## SrEuSiO₄ in Cmcm, #63
r²SCAN results
volume: 14.9 Å³/atom

## MoReCl7 in P2/c
r2SCAN+U+rVV10 results
largest atomic moment: 2.14 μB
magnetisation: 0.00 T
lead of parallel spins over the best other order: -30 meV per magnetic atom

## layered perovskite Li₂La₂Ti₃O₁₀
PET-MAD corrected by r2SCAN, by classical dynamics at 300 K results
linear thermal expansion at 300 K in dynamics under a potential corrected by DFT: 13.3 10⁻⁶/K

## PbSe in R-3
r2SCAN+rVV10 results
energy of formation: -0.55 eV/atom
measured: PbSe (Fm-3m): formation enthalpy -102.9 kJ/mol (298 K)

## Ge2H2O3 in Fd-3m
r2SCAN+D4 results
volume: 12.0 Å³/atom

## NbSeCl in R3m, #160
GGA-PBE results
density: 4.76 g/cm³
energy above competing phases: 9 meV/atom
cohesive energy: 4.80 eV/atom

## Ta₄Al₃ in P6/mmm, #191
r²SCAN results
volume: 16.6 Å³/atom

## rhombohedral K₂Sn₂O₃ in R3̄m, #166
r²SCAN results
shear modulus: 24 GPa
Young's modulus: 59 GPa

## CNBr₃ in Pnma, #62
HSE06+D3 results
theoretical band gap: 4.61 eV

## Cs2InBSe6 in P1
r2SCAN+rVV10 results
energy of formation: -0.78 eV/atom

## KLiGa₂H₈ in R3̄, #148
r²SCAN results
net moment: 0.00 μB/atom

## Li₂MnRhP₂ in P4/nmm, #129
r²SCAN results
energy of formation: -0.78 eV/atom